At the hybrid DFT (HSE06) level, the (11-20) surface of InGa4P2Sb3 (space group R3m) (8.4 Å film) (remark: doubtful: it includes the strain energy of another functional's geometry) shows a surface energy of 0.51 J/m².